DFT results

DFT-PBEsol gives substitutional tungsten on the gallium site in cubic gallium(III) arsenide (1-in-16 replacement) a net spin magnetisation per cell of 1.072 μB and a largest on-site spin moment of 0.625 μB.

hybrid DFT (HSE06) predicts that neutral antisite palladium on the iridium sublattice in orthorhombic Y$_3$Ir$_2$Pd (space group Cmmm) (24-atom supercell, elemental reference states) (remark: doubtful: it includes the strain energy of another functional's geometry) has a formation energy of -0.3 eV.

DFT (LDA) predicts that monoclinic ordered GaP$_{0.2}$As$_{0.4}$Sb$_{0.4}$ (010) (space group Cm) (8.2 Å thick) has a theoretical E$_g$^dir of 0.881 eV.

DFT-PBEsol gives substitutional iron on the cobalt site in orthorhombic Ca$_2$CoNiN$_2$ (space group Pmmm) (1-in-4 replacement) (remark: doubtful) an electronic density of states near the Fermi level (within about 0.4 eV) of 0.514 states/eV per atom, a near-E$_F$ spin polarization of 0.22 %, a net spin magnetisation per cell of 0.783 μB and a largest on-site spin moment of 1.728 μB.

OFR2 gives a neutral nitrogen interstitial in orthorhombic Nb$_2$RuPd$_5$ (space group Pbam) (32-atom supercell, elemental reference states) (remark: doubtful: it includes the strain energy of another functional's geometry) a formation energy of 0.3 eV.

hybrid DFT (HSE06) predicts that cubic Be$_3$ZnTe$_4$ (space group P$\bar{4}$3m) has an E$_{form}$ of -0.5 eV atom⁻¹.

r²SCAN+D3(BJ) predicts that monoclinic ordered W$_{0.8}$Mo$_{0.2}$S$_{1.2}$Te$_{0.8}$ (space group Cm) has a directionally averaged hole effective mass (harmonic mean) of 1.002 m₀.

DFT (LDA) predicts that orthorhombic Sc$_2$NiAs (010) (space group Amm2) (7.3 Å thick) has an electronic density of states near the Fermi level (within about 0.2 eV) of 0.836 states/eV per atom.

r²SCAN+rVV10 gives monoclinic TlHfSe$_2$Cl (100) (space group P2$_1$/m) (8.2 Å thick) an electron affinity χ of 3.8 eV.

DFT (LDA) predicts that cubic CuZnAs (110) (space group F$\bar{4}$3m) (10.1 Å thick) has an electronic density of states near the Fermi level (within about 0.2 eV) of 0.287 states/eV per atom.

DFT (r2SCAN) predicts that substitutional platinum on the rhodium site in rhombohedral Ba$_6$RhPd$_2$Au (space group R3) (1-in-4 replacement) has a substitutional energy of -1.4 eV.

DFT-PBEsol predicts that CsCl-type RhIn has an electronic density of states near the Fermi level (within about 0.4 eV) of 0.504 states/eV per atom.

DFT (r2SCAN) predicts that rhombohedral ordered Sc$_2$SiTe$_{0.75}$Se$_{0.25}$ (space group R$\bar{3}$m) has an E$_{form}$ of -1.1 eV atom⁻¹.

SG4 gives monoclinic Pb$_2$CdSnTe$_4$ (space group P2/m) a bulk elastic modulus of 49 GPa.

r²SCAN+D4 predicts that tetragonal MgAg$_2$SiS$_4$ (space group I$\bar{4}$2m) has an electron effective mass m* of 0.25 m₀.

MS1 gives tetragonal Hf$_2$MoPd (space group P4/mmm) an electronic density of states near the Fermi level (within about 0.2 eV) of 0.632 states/eV per atom and an average Fermi velocity of 4.196 10⁵ m/s.

hybrid DFT (HSE06) gives the Pb3SSeTe (100) surface (space group No. 12) (19.5 Å thick film) an ionisation energy of 4.7 eV.

DFT (r2SCAN) gives the neutral zinc vacancy (site 2 of 3) in tetragonal ScAu$_4$Zn$_3$ (space group P4/mmm) (calculated in a cell of 32 atoms) an average outward relaxation of the first-neighbor shell around the defect of 0.001 Å and a largest host-atom relaxation distance of 0.260 Å.

DFT (r2SCAN) predicts that a neutral Li-on-Te antisite in Li3HTeO4 (space group P21/m) (36-atom cell) has a theoretical largest gap near E$_F$ of 2.098 eV and a theoretical HOMO-LUMO gap of 1.412 eV.

hybrid DFT (HSE06) predicts that a neutral copper interstitial in trigonal AcHgO$_6$I (space group P312) (27-atom supercell, elemental reference states) (remark: doubtful: it includes the strain energy of another functional's geometry) has a formation energy of 2.8 eV.

DFT (r2SCAN) predicts that tetragonal TiAg$_4$ (space group I4/m) has a lattice parameter a of 6.501 Å, a c-axis lattice parameter of 3.983 Å, a crystal density of 9.458 g/cm3, an average nearest-neighbor distance of 2.828 Å and a shortest interatomic contact of 2.822 Å.

DFT (r2SCAN) predicts that rhombohedral Ca$_2$Pd$_3$Ga (space group R$\bar{3}$m) has an electronic density of states near the Fermi level (within about 0.4 eV) of 0.376 states/eV per atom.

HSE12s gives a sheet of WMo2S5Te (space group Cm) (3 layers) (remark: doubtful: the gap is so narrow that the bands may be inverted) a directionally averaged hole effective mass (harmonic mean) of 1.422 m₀.

SevenNet-0+D3(BJ) (machine-learned potential) gives triclinic ordered K$_{0.5}$Rb$_{1.5}$Al$_2$As$_2$O (space group P1) a G$_{VRH}$ of 12.51 GPa, a Young's modulus E in the Hill approximation of 32.03 GPa, a highest zone-center phonon frequency of the computed cell of 654.3 cm⁻¹, an E$_{mix}$ (ref. Rb$_2$Al$_2$As$_2$O and K$_2$Al$_2$As$_2$O, both C2/m) of 1.082 meV/atom, a ν (Hill average) of 0.280 and a longitudinal acoustic velocity (polycrystalline average) of 3.344 km/s.